compound; symmetry; system; functional; remark; net spin moment [Bohr magnetons per atom]; experiment
Mn3Ge; I4/mmm, #139; +1% biaxial strain in the (100) plane, other dimensions held; r2SCAN; not the ground state; 2.3; unstrained Mn3Ge (D0_22, I4/mmm): saturation moment per atom = 0.23 μB (298 K, composition Mn3.4Ge)
CuSrCl4; I4/mcm, #140; -; LDA; not the ground state; 0.1; -
Pd2Co3La; Cmmm, #65; -3% uniaxial strain along [010]; PBEsol; -; 0.8; -
FeO2; P42nm, #102; -; PBE0; -; 0.0; -